Simulation summary

- reaction of the F⁻ anion with Hf(OH)3–OHf(OH)3 (model compound for HfO2) that cleaves the Hf–O linkage in water, 2 additional explicit waters, etchant concentration 1 mol/L, via initial coordination of the entering group to the metal: r²SCAN-D4/SMD//B3LYP-D4 (remark: this method missed its lab check; the change with temperature is unreliable; the metal has fewer neighbors than in many solids, so may react far more easily than its film; the metal may hold too few waters; ωB97M-V's barriers on metals are below measured ones; forms with a further bridge, which can be much lower, were left out) log10 of the per-bond transition state theory rate in s⁻¹ at 80 °C in 1 M etchant 5.5
- aqueous HF + H3O⁺ attack on the Si-H bond of the SiGe model cluster SiH2(GeH3)-H, 3 extra explicit H2O, [preassociated etchant] = 1 M, direct route, no adduct: r²SCAN-D4/SMD//B3LYP-D4 (remark: this method missed its lab check; the change with temperature is unreliable) log10(k_Eyring/s⁻¹) per bond at 80 °C with 1 mol/L pre-associated etchant -1.3
- the aqueous cleavage of the Si-O bond of Si(OH)3-OH by HF2⁻, 6 further explicit waters, etchant at 1 mol/L, associative path: r²SCAN-D4/SMD//B3LYP-D4 (remark: this method missed its lab check; the change with temperature is unreliable) log10 of the per-bond transition state theory rate in s⁻¹ at 80 °C in 1 M etchant 4.5
- splitting of the silicon–nitrogen bond of SiF2-NH in the SiF2NH(SiH2NH) ring, a molecular model of silicon nitride, on reaction with HF2⁻ in water, 3 additional explicit water molecules, 1 M etchant, associative mechanism: PBE0-D3(BJ)/SMD//B3LYP-D4 (remark: this method missed its lab check; the change with temperature is unreliable; rough, as its top isn't a saddle; ωB97M-V's Si-N barriers are far below those from measured etch rates) log10 of the per-bond transition state theory rate in s⁻¹ at 80 °C in 1 M etchant 6.8
- aqueous cleavage of the Ge-F bond of Ge(OH)3-F by F⁻, 3 additional explicit water molecules, 1 M etchant, associative mechanism: PBE0-D3(BJ)/SMD//B3LYP-D4 (remark: this method missed its lab check; the change with temperature is unreliable) log10 of the per-bond transition state theory rate in s⁻¹ at 80 °C in 1 M etchant 8.1
- aqueous cleavage of the Hf-N bond of Hf(NH2)3-NHHf(NH2)3 (a cluster model of a nitrogen-rich nitride of Hf) by HF2⁻, 3 additional explicit waters, etchant concentration 1 mol/L, via initial coordination of the entering group to the metal: r²SCAN-D4/SMD//B3LYP-D4 (remark: this method missed its lab check; the metal has fewer neighbors than in many solids, so may react far more easily than its film; the metal may hold too few waters; ωB97M-V's barriers on metals are below measured ones; forms with a further bridge, which can be much lower, were left out) log10 of the per-bond transition state theory rate in s⁻¹ at 25 °C in 1 M etchant 5.4
- silicon–oxygen bond rupture by HF2⁻ together with NH4⁺ in water for the Si(CH3)(OH)2–OSi(OH)3 cluster representing a low-k organosilicate, 3 extra explicit H2O, [preassociated etchant] = 1 M, associative mechanism: LC-ωPBE-D3(BJ)/SMD//B3LYP-D4 (remark: this method missed its lab check; the change with temperature is unreliable) log10(k_Eyring/s⁻¹) per bond at 80 °C with 1 mol/L pre-associated etchant 2.4
- aqueous cleavage of the Si-O bond of Si-OH at a corner of the cube Si8O12, whose other corners bear H (a cluster model of SiO2) by acid hydrolysis with H3O⁺, 3 additional explicit water molecules, 1 M etchant, associative mechanism: PBE0-D3(BJ)/SMD//B3LYP-D4 (remark: this method missed its lab check; the change with temperature is unreliable; probably too high, as the hydronium must stay beside the bond) log10 of the per-bond transition state theory rate in s⁻¹ at 80 °C in 1 M etchant -2.7, log10 of the per-bond transition state theory rate in s⁻¹ at 160 °C in 1 M etchant -1.6
- aqueous-phase scission of the silicon–oxygen bond in Si(GeH3)3-OH (a molecular model for SiGe) by the HF2⁻ ion, 3 additional explicit water molecules, 1 M etchant, associative mechanism: ωB97M-V/C-PCM//B3LYP-D4 (remark: this method missed its lab check; the change with temperature is unreliable) log10 of the per-bond transition state theory rate in s⁻¹ at 80 °C in 1 M etchant 3.3
- Si–C bond cleavage by aqueous F⁻ in the low-k organosilicate cluster model Si(OH)3-CH3, without additional explicit water molecules, etchant 1 mol L⁻¹, associative route: LC-ωPBE-D3(BJ)/SMD//B3LYP-D4 (remark: this method missed its lab check; the change with temperature is unreliable; B3LYP-D4 and ωB97M-V disagree, so the saddle may be misplaced; with so few waters the barrier may be far off) log10 of the per-bond transition state theory rate in s⁻¹ at 80 °C in 1 M etchant -6.3
- aqueous oxidation of the Si-Si bond of Si(OH)3-SiH2BH3⁻ (a cluster model of boron-doped silicon) by HO2⁻, 3 additional explicit water molecules, 1 M etchant, stepwise oxidation: ωB97M-V/C-PCM//B3LYP-D4 (remark: this method missed its lab check; the change with temperature is unreliable; continuum solvation is poor at so high a charge) log10 of the per-bond transition state theory rate in s⁻¹ at 80 °C in 1 M etchant 3.5
- Si–H bond breaking in the silicon cluster model Si(SiH3)(OH)2–H by the F⁻ anion and NH4⁺ cation in aqueous solution, 3 extra explicit H2O, [preassociated etchant] = 1 M, associative mechanism: LC-ωPBE-D3(BJ)/SMD//B3LYP-D4 (remark: this method missed its lab check; the change with temperature is unreliable) log10(k_Eyring/s⁻¹) per bond at 80 °C with 1 mol/L pre-associated etchant 0.7
- the aqueous cleavage of the Ta-O bond of TaO(OH)2-OTaO(OH)2 (a cluster model of Ta2O5) by HF2⁻, no further explicit waters, etchant at 1 mol/L, a path on which the metal first binds the new group: PBE0-D3(BJ)/SMD//B3LYP-D4 (remark: this method missed its lab check; the change with temperature is unreliable; rough, as its top isn't a saddle; the metal has fewer neighbors than in many solids, so may react far more easily than its film; the metal may hold too few waters; with so few waters the barrier may be far off; ωB97M-V's barriers on metals are below measured ones; forms with a further bridge, which can be much lower, were left out) log10 of the per-bond transition state theory rate in s⁻¹ at 80 °C in 1 M etchant 6.3
- reaction of neutral HF with SiF3-C6H5 in water that breaks the Si-C bond (cluster model of an as-made or post-plasma low-k film), 3 additional explicit water molecules, 1 M etchant, associative mechanism: r²SCAN-D4/SMD//B3LYP-D4 (remark: this method missed its lab check; the change with temperature is unreliable) log10 of the per-bond transition state theory rate in s⁻¹ at 80 °C in 1 M etchant -2.5
- oxidation of the Si-Si bond of SiH(OH)-Si by H2O2 with HCl in water, on an edge of a ten-atom silicon cage capped with H as on a (100) face (cluster model), stepwise oxidation mechanism, with 3 additional explicit waters, etchant as a preformed complex at 1 M: PBE0-D3(BJ)/SMD//B3LYP-D4 (remark: this method missed its lab check; the change with temperature is unreliable) log10(k_Eyring/s⁻¹) per bond at 80 °C with 1 mol/L pre-associated etchant -2.8
- the aqueous cleavage of the Si-Ge bond of SiH2(GeH3)-GeH3 (a cluster model of SiGe) by F⁻, 4 further explicit waters, etchant at 1 mol/L, associative path: LC-ωPBE-D3(BJ)/SMD//B3LYP-D4 (remark: this method missed its lab check; the change with temperature is unreliable; ωB97M-V's barriers for Ge and SiGe are far above those from measured etch rates) log10 of the per-bond transition state theory rate in s⁻¹ at 80 °C in 1 M etchant -2.7